First-principles data

Calculations on CdC2H3PO3·H2O (space group #31) with r2SCAN+rVV10 yield a hydrostatic bulk modulus of 18.1 GPa.